N12 gives Ag replacing Si in eulytine (Bi₄Si₃O₁₂) (on 1 of 6 sublattice sites) (remark: doubtful: it includes the strain energy of another functional's geometry) a substitutional energy of 11.6 eV.
r2SCAN gives the (112̄0) face of hafnium gold zinc carbide Hf₄AuZnC₂ (space group P6̄m2, No. 187) (film 6.5 angstroms in thickness) a surface energy per unit area of 2.0 J/m^2.
HSEsol gives the (110) surface of Nb2Mo2CN3 (space group P2/m) (12.7 Å film) a calculated band-gap energy of 0.0 eV.
r²SCAN+D4 gives ordered LiBaP₀.₅Sb₀.₅ (space group P6̄m2, No. 187) a hole effective mass (harmonic mean over directions) of 0.330 m_0.
mBEEF gives Ga3AlP2Sb2 (space group P3m1) a density of states N(E) averaged over approximately EF ± 0.4 eV of 0.040 states/eV per atom.
OFR2 predicts that Zr₅NbAu₂ intermetallic (space group P4̄m2, No. 115) has a formation energy per atom of -0.3 eV per atom.
r2SCAN predicts that a neutral Si vacancy in ZrPd2Si2 (space group I4/mmm) (25-atom cell) has a density of states N(E) averaged over approximately EF ± 0.4 eV of 0.507 states/eV per atom.
HSE06 predicts that the (112̄0) face of hexagonal Ni₃N (film 4.5 angstroms in thickness) has a density of states N(E) averaged over approximately EF ± 0.2 eV of 0.493 states/eV per atom.
PBEsol gives Hf3Co2Zn3 (space group P-62m) (remark: without LO-TO splitting) a maximum zone-center phonon frequency (no LO-TO splitting) of 213 cm⁻¹.
LDA predicts that the cadmium zirconium oxide Cd₂ZrO₄ (space group P4₃22, No. 95) has a calculated band-gap energy of 1.8 eV.
r2SCAN predicts that a neutral Si self-interstitial in C2 Mo1 Si1 (space group R3m, No. 160) (28-atom cell, chemical potentials of the pure elements) has a formation energy of 0.8 eV.
HSE06 gives Sr₂Au₃Ag intermetallic (space group Cm, No. 8) a calculated band-gap energy of 0.0 eV.
r2SCAN gives FrPbCO3F (space group P-6m2) an a of 5.445 Å and a lattice constant c of 5.057 Å.
LDA predicts that the (110) face of iridium cobalt germanide Ir₂CoGe₄ (space group C2/m, No. 12) (film 9.8 angstroms in thickness) has a density of states N(E) averaged over approximately EF ± 0.2 eV of 0.610 states/eV per atom.
r²SCAN+D3(BJ) predicts that a sheet of Hf2Ti2Se5Te3 (space group Pm) (2 layers) has a cleaving energy of 0.4 J/m^2.
r2SCAN gives Ba4 N1 O5 Sr2 (space group P1, No. 1) (pair arrangement: intermediate) a total spin moment per cell of 2 μB and a maximum local spin moment of 0.614 μB.
HSE06 gives Se replacing O (5-fold site) in titanium oxide Ti₄O₅ (space group I4/m, No. 87) (on 1 of 20 sublattice sites) a density of states N(E) averaged over approximately EF ± 0.4 eV of 0.217 states/eV per atom.
BEEF-vdW gives the (100) face of Fe₂Pd₃Ni intermetallic (space group C2/m, No. 12) (film 11.8 angstroms in thickness) a density of states N(E) averaged over approximately EF ± 0.2 eV of 0.810 states/eV per atom, a spin polarization around the Fermi energy of -63.20 % and a maximum local spin moment of 3.208 μB.
optB88-vdW gives the (001) face of Al2 As2 Ga1 P1 (space group Immm, No. 71) (film 22.7 angstroms in thickness) a WF of 4.7 eV.
HSE06 gives a neutral W-site vacancy in C2 N3 Ta4 W1 (space group P3m1, No. 156) (40-atom cell, chemical potentials of the pure elements) (remark: doubtful: it includes the strain energy of another functional's geometry) a formation energy of 6.1 eV.
HISS gives the (101̄1) face of HfTi₆Sn₄ intermetallic (space group R3̄m, No. 166) (film 4.8 angstroms in thickness) a WF of 4.0 eV.
N12 gives the (110) surface of RuFeP4 (space group P2/m) (7.3 Å film) (remark: doubtful: it includes the strain energy of another functional's geometry) a surface energy per unit area of 1.6 J/m^2.
LDA gives Te replacing Se (site 3 of 3) in Ga1 In5 S3 Se3 (space group P3m1, No. 156) (8.33% Te substitution) a calculated max. energy gap near EF of 0.403 eV and a calculated energy gap between occupied and unoccupied states of 0.403 eV.
r2SCAN gives Ba₄Ca₃Mg intermetallic (space group P4/mmm, No. 123) (remark: doubtful: it relaxed to a cell whose proportions differ from the given one's by over 8%) a density of states N(E) averaged over approximately EF ± 0.4 eV of 1.337 states/eV per atom.
PBEsol gives the (112̄0) face of ordered In₀.₅Ga₁.₅NSb (space group R3m, No. 160) (film 3.8 angstroms in thickness) an ionisation energy of 5.1 eV.
TM gives the (110) face of Ba₃Au intermetallic (space group Cmcm, No. 63) (film 8.4 angstroms in thickness) (remark: doubtful: it includes the strain energy of another functional's geometry) a surface energy per unit area of 0.5 J/m^2.
PBEsol gives MnB4 (space group Pnnm) a formation energy per atom of -0.3 eV per atom.
r²SCAN+SOC gives the (110) face of Ba₄Mg₅La intermetallic (space group P4/mmm, No. 123) (film 8.9 angstroms in thickness) a WF of 2.6 eV.
r2SCAN gives Sn replacing In in titanium palladium indium antimonide Ti₂Pd₂InSb (space group Fdd2, No. 43) (on 1 of 4 sublattice sites) a calculated max. energy gap near EF of 0.542 eV and a calculated energy gap between occupied and unoccupied states of 0.000 eV.
MACE-MPA-0 (machine-learned potential) gives MoPd5Ag2 (space group I4/mmm) a mean atomic volume of 16 Å³/atom.
r2SCAN gives Ir replacing Ag in Ag2 C1 O3 (space group P2₁/m, No. 11) (on 1 of 12 sublattice sites) an a of 3.188 Å, a lattice constant b of 9.717 Å, a lattice constant c of 5.001 Å, a mean dopant-site bond length (CN = 3) of 2.073 Å and a volumetric strain based on volume per atom of 1.647 %.
vdW-DF-cx gives the (100) face of TiAg₄ intermetallic (space group I4/m, No. 87) (film 6.4 angstroms in thickness) a WF of 4.2 eV.